Simulation summary

Q: What does rigid-ion Morse (force field) give for MgZn₂O₃ (space group Cmc2₁, no. 36) (Cmc21 order with 44% unlike pairs)?
A: The energy relative to the Cmc21 order with 33% unlike pairs is -0.113 meV/atom.